fluorinated wurtzite ZnO(0001), with 5.6 bridging F per nm², etch step *ZnF2 + *O + HF(g) + H2O(g) → *ZnF2-F + *O-H + H2O(g) (HF splitting its H-F bond over ZnF2 and O, with H2O as the proton's relay), 1.08 nm² cell by r2SCAN+rVV10 (remark: the polar slab has an unscreened field) → r(Zn-F) at the TS, bond formed 2.11 Å, O-H distance at the transition state (a bond that the reaction forms, shorter of two) 1.03 Å, O-H distance at the transition state (a bond that the reaction forms, longer of two) 1.31 Å, F-H separation at the saddle point (bond broken in the reaction) 1.45 Å, O-H separation at the saddle point (bond broken in the reaction) 1.17 Å, lower limit of the imaginary vibrational frequency at the transition state 633 1/cm